| compound | symmetry | method | bulk modulus B [GPa] |
|---|---|---|---|
| InAl3N2As2 | Pm | PET-MAD-S 1.6 (machine-learned potential) | 95 |
| MgZn2CdO4 | Pm | MACE-MPA-0 (machine-learned potential) | 98 |
| Ba3SrSn4O12 | Im-3m | rigid-ion Morse (force field) | 154 |
| Li8SiGeO8 | Amm2 | MACE-MPA-0 (machine-learned potential) | 88 |